## HfZr2TiO8 (Cmmm)
PBE results
computed lowest direct bandgap: 2.553 eV

## ordered NbAs₀.₅P₀.₅(010) surface (Pc), 14.3 Å film
WC results
remark: doubtful: the gap is so narrow that the bands may be crossed or inverted
computed lowest direct bandgap: 0.170 eV